First-principles data

* Cd2Hg4STe6Zn (space group Cm): PET-MAD-S 1.6 (machine-learned potential) S-wave velocity of the polycrystalline material 1.466 km/s, Debye temperature from elastic constants 153.1 K
* Cu9LiNi2 (space group P-3m1): r2SCAN S-wave velocity of the polycrystalline material 2.479 km/s, Debye temperature from elastic constants 370.2 K
* Ag7AlAuGeSb (space group Cm): r2SCAN S-wave velocity of the polycrystalline material 1.455 km/s, Debye temperature from elastic constants 187.4 K
* AgAuRhZn3 (space group I4/mmm): HSE06 S-wave velocity of the polycrystalline material 2.036 km/s, Debye temperature from elastic constants 275.1 K
* Pd8CdGa3 (space group P1): PET-OMat-S (machine-learned potential) S-wave velocity of the polycrystalline material 1.737 km/s, Debye temperature from elastic constants 233.7 K
* Ir2P3N (space group P21): SevenNet-l3i5 (machine-learned potential) (remark: doubtful: it relaxed to a cell whose proportions differ from the given one's by over 8%) S-wave velocity of the polycrystalline material 2.458 km/s, Debye temperature from elastic constants 336.9 K
* Ag3GdIn3Y2 (space group Amm2): PET-OMat-S (machine-learned potential) S-wave velocity of the polycrystalline material 1.873 km/s, Debye temperature from elastic constants 217.1 K
* AgCu3Pt6Ti2 (space group Cm): PET-OMAD-S (machine-learned potential) S-wave velocity of the polycrystalline material 2.317 km/s, Debye temperature from elastic constants 319.4 K
* BiLi4Sb3Sr4 (space group I4mm): r2SCAN S-wave velocity of the polycrystalline material 2.323 km/s, Debye temperature from elastic constants 250.9 K
* BeCd2SeTe2 (space group Imm2): PBEsol S-wave velocity of the polycrystalline material 1.814 km/s, Debye temperature from elastic constants 200.1 K
* CoMnS4V (space group Cm): PET-OMat-S (machine-learned potential) S-wave velocity of the polycrystalline material 3.838 km/s, Debye temperature from elastic constants 521.5 K
* Rh4Ni3PtGe4 (space group P-43m): PET-OMat-S (machine-learned potential) S-wave velocity of the polycrystalline material 2.354 km/s, Debye temperature from elastic constants 318.1 K
* Hf5Se8Zr (space group P1): PET-MAD-S 1.6 (machine-learned potential) S-wave velocity of the polycrystalline material 2.260 km/s, Debye temperature from elastic constants 267.3 K
* AgBr5ClKRe (space group P1): MACE-MPA-0 (machine-learned potential) S-wave velocity of the polycrystalline material 0.974 km/s, Debye temperature from elastic constants 99.53 K
* Co5FeZn2 (space group I4/mmm): PBEsol S-wave velocity of the polycrystalline material 2.787 km/s, Debye temperature from elastic constants 418.0 K
* AsI5Pb4 (space group C2/m): PBEsol S-wave velocity of the polycrystalline material 1.213 km/s, Debye temperature from elastic constants 119.2 K
* MnCu3Fe2Ge6 (space group C2/m): PET-OMat-S (machine-learned potential) S-wave velocity of the polycrystalline material 2.620 km/s, Debye temperature from elastic constants 352.2 K
* Mg2Hg2SeTe3 (space group Pm): PBEsol S-wave velocity of the polycrystalline material 1.450 km/s, Debye temperature from elastic constants 152.8 K
* In2Rb2S3Se (space group Pm): SevenNet-l3i5 (machine-learned potential) S-wave velocity of the polycrystalline material 1.955 km/s, Debye temperature from elastic constants 217.0 K
* Ga4MoVZr (space group I-4m2): HSE06 S-wave velocity of the polycrystalline material 3.498 km/s, Debye temperature from elastic constants 462.3 K
* CsNaPtAs2 (space group Cmcm): PBEsol S-wave velocity of the polycrystalline material 1.554 km/s, Debye temperature from elastic constants 172.2 K
* Na6H2ClF3 (space group Cm): SevenNet-l3i5 (machine-learned potential) S-wave velocity of the polycrystalline material 3.009 km/s, Debye temperature from elastic constants 402.0 K
* Nb2Pt2Ag3Pd5 (space group Cm): PET-MAD-S 1.6 (machine-learned potential) S-wave velocity of the polycrystalline material 2.135 km/s, Debye temperature from elastic constants 283.9 K
* BrNaO2S (space group P2_1/m): PBEsol S-wave velocity of the polycrystalline material 1.163 km/s, Debye temperature from elastic constants 141.7 K
* CsRb2Cr3Se6 (space group Cm): PET-OMat-S (machine-learned potential) S-wave velocity of the polycrystalline material 2.196 km/s, Debye temperature from elastic constants 245.6 K
* Co2FeMnNi6 (space group P2_1/m): PET-OMat-S (machine-learned potential) S-wave velocity of the polycrystalline material 3.129 km/s, Debye temperature from elastic constants 465.9 K
* CdHg5Mg2S8 (space group I-42m): PET-MAD-S 1.6 (machine-learned potential) S-wave velocity of the polycrystalline material 1.572 km/s, Debye temperature from elastic constants 180.4 K
* AuCuS3Se (space group P2_1/m): PBEsol S-wave velocity of the polycrystalline material 2.102 km/s, Debye temperature from elastic constants 258.2 K
* SrCaMo2O8 (space group I-4): PET-OMat-S (machine-learned potential) S-wave velocity of the polycrystalline material 2.659 km/s, Debye temperature from elastic constants 364.4 K
* SrCaPt2Al6 (space group Amm2): r2SCAN S-wave velocity of the polycrystalline material 2.608 km/s, Debye temperature from elastic constants 318.4 K
* CuAg3Cd2I8 (space group C2): PET-OMat-S (machine-learned potential) S-wave velocity of the polycrystalline material 1.064 km/s, Debye temperature from elastic constants 104.4 K
* Ac4Cu4O4S3Se (space group I4mm): MACE-MPA-0 (machine-learned potential) S-wave velocity of the polycrystalline material 2.109 km/s, Debye temperature from elastic constants 262.2 K